| compound | symmetry | system | method | remark | Voronoi spin population of the atom [electrons] |
|---|---|---|---|---|---|
| 4H-carborundum | #186 | Au replacing Si, 4H polytype, charge +1, spin 1, on the hexagonal site of Si, about Cs symmetry, nucleus: C with 3 Si at 1.86 Å and 1 Au at 2.12 Å, 3.47 Å from the atom with the most spin | r2SCAN on HSE06 geometries | the ground state is unsure | 0.372 |